amorphous GaZnO_x (Ga/Zn = 2/1), O atom (bonded to 2 Ga and 1 Zn; 3.20 Å from the defect) at interstitial H (charge -1; as a hydroxyl; nearest metals Zn at 2.3 Å, Ga at 2.5 Å, Ga at 3.1 Å, Zn at 3.4 Å and Ga at 3.4 Å)
functional: HSE06 on r2SCAN geometries
remark: such values missed their lab check; a learned potential made the glass; metals trap two of the electrons
¹⁷O NMR quadrupolar coupling parameter C_Q: 5.35 MHz

amorphous GaZnO_x (Ga/Zn = 1/1), O atom (bonded to 2 Ga and 1 Zn; 3.03 Å from the defect) at an O vacancy with one H 2.5 Å away (charge -1; as H on metal; the missing O was bonded to 1 Ga and 2 Zn; the metals nearest to the vacant site are Ga at 1.6 Å, Zn at 1.7 Å, Zn at 2.2 Å, Ga at 2.9 Å and Ga at 3.3 Å)
functional: LAK on r2SCAN geometries
remark: such values missed their lab check; a learned potential made the glass; metals trap two of the electrons
¹⁷O NMR quadrupolar coupling parameter C_Q: 4.84 MHz

amorphous In-Ga-Zn-O (In:Ga:Zn = 1:4:1), O atom (bonded to 2 In and 2 Zn; to 2 In and 1 Zn without the defect; 2.82 Å from the defect) at interstitial H (charge -1; as a hydroxyl; nearest metals Zn at 2.4 Å, Ga at 2.5 Å, Zn at 2.6 Å, Ga at 2.6 Å and In at 3.1 Å)
functional: LAK on r2SCAN geometries
remark: such values missed their lab check; a learned potential made the glass; metals trap two of the electrons, and in HSE06 such forms are almost never as stable as charge +1; includes a lasting rearrangement of the glass
¹⁷O NMR quadrupolar coupling parameter C_Q: 3.28 MHz

amorphous In-Zn oxide (In:Zn = 2:1), O atom (of a hydroxyl; neighbours In at 2.22 Å (which has 5 O), In at 2.30 Å (5 O), In at 2.44 Å (6 O); H at 0.975 Å; 0.98 Å from the defect) at two interstitial H from a split H2 (charge 0; as one H on metal and a hydroxyl; the metals nearest to either H are Zn at 1.7 Å, In at 2.1 Å, In at 2.6 Å, In at 2.8 Å and In at 2.9 Å)
functional: r²SCAN
remark: such values missed their lab check; a learned potential made the glass
¹⁷O NMR quadrupolar coupling parameter C_Q: -5.22 MHz
quadrupole asymmetry parameter η: 0.38

amorphous In-Ga-Zn-O (In:Ga:Zn = 2:1:3), O atom (bonded to 2 In, 1 Ga and 2 Zn; 3.19 Å from the defect) at an O vacancy with one H 2.6 Å away (charge -1; as H on metal; the missing O was bonded to 3 In and 1 Zn; the metals nearest to the vacant site are In at 1.8 Å, Zn at 2.3 Å, In at 2.3 Å, In at 2.6 Å and Zn at 2.8 Å)
functional: HSE06 on r2SCAN geometries
remark: such values missed their lab check; a learned potential made the glass; it may ionize in a larger cell; metals trap two of the electrons, and in HSE06 such forms are almost never as stable as charge +1
¹⁷O NMR quadrupolar coupling parameter C_Q: 1.38 MHz

amorphous In-Ga-Zn-O (In:Ga:Zn = 2:3:1), O atom (bonded to 2 In and 2 Ga at 1.92 to 2.26 Å), undefected host, quenched structure no. 7
functional: r²SCAN
remark: such values missed their lab check; a learned potential made the glass
¹⁷O NMR quadrupolar coupling parameter C_Q: -1.16 MHz
quadrupole asymmetry parameter η: 0.54

amorphous InGaO_x (In/Ga = 2/1), O atom (bonded to 2 In and 1 Ga; 3.21 Å from the defect) at an O vacancy (charge 0; the missing O was bonded to 1 In and 2 Ga; nearest metals Ga at 1.5 Å, In at 2.1 Å, Ga at 2.1 Å, In at 3.0 Å and In at 3.5 Å)
functional: HSE06 on r2SCAN geometries
remark: such values missed their lab check; a learned potential made the glass
¹⁷O NMR quadrupolar coupling parameter C_Q: 5.58 MHz

amorphous In-Ga-Zn-O (In:Ga:Zn = 1:2:1), O atom (bonded to 2 Ga and 1 Zn; 3.51 Å from the defect) at interstitial H (charge -1; as H on metal; nearest metals In at 1.7 Å, Ga at 1.8 Å, Ga at 2.5 Å, Zn at 3.1 Å and Ga at 3.4 Å)
functional: LAK on r2SCAN geometries
remark: such values missed their lab check; a learned potential made the glass; usually not the lowest form at this charge; includes a lasting rearrangement of the glass
¹⁷O NMR quadrupolar coupling parameter C_Q: 5.68 MHz

amorphous In-Zn oxide (In:Zn = 1:3), O atom (bonded to 1 In and 3 Zn; 2.44 Å from the defect) at interstitial H (charge -1; as a hydroxyl; nearest metals Zn at 2.4 Å, Zn at 2.4 Å, Zn at 2.7 Å, Zn at 2.8 Å and Zn at 2.9 Å)
functional: r²SCAN
remark: such values missed their lab check; a learned potential made the glass; it may ionize in a larger cell; metals trap two of the electrons, and in HSE06 such forms are almost never as stable as charge +1; includes a lasting rearrangement of the glass
¹⁷O NMR quadrupolar coupling parameter C_Q: -3.12 MHz
quadrupole asymmetry parameter η: 0.27

amorphous InGaO_x (In/Ga = 1/1), O atom (bonded to 3 In and 1 Ga; 3.30 Å from the defect) at interstitial H (charge +1; as a hydroxyl; nearest metals In at 2.6 Å, In at 2.6 Å, In at 3.0 Å, In at 3.4 Å and In at 3.4 Å)
functional: HSE06 on r2SCAN geometries
remark: such values missed their lab check; a learned potential made the glass
¹⁷O NMR quadrupolar coupling parameter C_Q: -1.54 MHz

amorphous In-Ga-Zn-O (In:Ga:Zn = 4:2:3), O atom (bonded to 3 In; 3.11 Å from the defect) at an O vacancy with one H 2.8 Å away (charge -1; as H on metal; the missing O was bonded to 3 In; the metals nearest to the vacant site are In at 1.9 Å, In at 2.0 Å, In at 2.5 Å, In at 3.1 Å and In at 3.2 Å)
functional: r²SCAN
remark: such values missed their lab check; a learned potential made the glass; metals trap two of the electrons, and in HSE06 such forms are almost never as stable as charge +1
¹⁷O NMR quadrupolar coupling parameter C_Q: 5.43 MHz
quadrupole asymmetry parameter η: 0.26

amorphous In-Ga-Zn oxide (In:Ga:Zn = 1:3:2), O atom (bonded to 3 Ga; 3.02 Å from the defect) at interstitial H (charge -1; as a hydroxyl; nearest metals Zn at 2.7 Å, Ga at 2.7 Å, Ga at 2.9 Å, In at 2.9 Å and Ga at 3.2 Å)
functional: LAK on r2SCAN geometries
remark: such values missed their lab check; a learned potential made the glass; metals trap two of the electrons, and in HSE06 such forms are almost never as stable as charge +1
¹⁷O NMR quadrupolar coupling parameter C_Q: 5.40 MHz